Simulation summary

crystal & system & method & remark & mean length of the stretching bonds [Å] \\
\hline
amorphous SiO2 surface with 4.1 OH groups per nm² & band of the Si-O stretch of O bonded to Hf and Si (mixed with the Si-O stretch of OH bonded to Si; the lower in wavenumber of 2 such; one mode per cell) at the reacting site before the step (O)2Hf(NEtMe)2* + H2O → (O)2Hf(NEtMe)(OH)* + HNEtMe (earlier: Hf(NEtMe)4 binds at O-H and loses NEtMe as HNEtMe, then the grafted group loses NEtMe as HNEtMe to another O-H), 1.5 nm² cell & rev-vdW-DF2 & one small patch, and a learned potential made the glass & 1.611 \\